## monoclinic Hf₃Zr₂Ti₂N₇ (#12)
DFT (r2SCAN) results
ΔE_f: -1.89 eV per atom

## triclinic K₂Sb₂STeSe₂ (#1)
mBEEF results
remark: doubtful: it includes the strain energy of another functional's geometry
ΔE_f: -0.75 eV per atom

## GaSBr (Pmn21), sheet, 1 layer
r²SCAN+D3(BJ) results
ΔE_f: -0.98 eV per atom

## trigonal TaNbW₄ (#164)
hybrid DFT (HSE06) results
remark: doubtful: it includes the strain energy of another functional's geometry
ΔE_f: -0.07 eV per atom

## Zr2Ge (I4/mmm)
r²SCAN+rVV10 results
ΔE_f: -0.78 eV per atom

## triclinic BaSr₃Sb₄H₄ (#1)
DFT-PBEsol results
ΔE_f: -0.64 eV per atom

## tetragonal Ga₃Al₂As₅ (#119)
DFT-PBEsol results
ΔE_f: -0.36 eV per atom

## trigonal Sn₃Si₅ (#156)
DFT (LDA) results
remark: doubtful: it includes the strain energy of another functional's geometry
ΔE_f: 0.18 eV per atom

## monoclinic LaScGeO₅ (#15)
DFT-PBEsol results
ΔE_f: -2.94 eV per atom

## monoclinic InGaLu₂O₆ (#12)
DFT-PBEsol results
ΔE_f: -2.66 eV per atom

## rhombohedral Fe₆ZrGe₄ (#166)
PET-OMat-S (machine-learned potential) results
remark: not the ground state
ΔE_f: -0.25 eV per atom

## tetragonal HfVTa₄Si₄ (#83)
DFT-PBEsol results
ΔE_f: -0.63 eV per atom

## orthorhombic Ru₄Al₃Ge₃ (#65)
DFT (LDA) results
remark: doubtful: it includes the strain energy of another functional's geometry
ΔE_f: -0.43 eV per atom

## orthorhombic Pb₂SnSSe₂ (#44)
DFT-PBEsol results
ΔE_f: -0.50 eV per atom

## tetragonal YIr₂GaSi (#129)
PET-OMat-S (machine-learned potential) results
ΔE_f: -0.95 eV per atom

## monoclinic YAgSnTe₃ (#11)
DFT (r2SCAN) results
ΔE_f: -0.78 eV per atom